Simulation summary

Crystal, Space group, Method, E_form [eV per atom]
Pt2Zr3Hf, P4mm, mBEEF, -0.82
CaSrO4, C2, r²SCAN-L, -2.11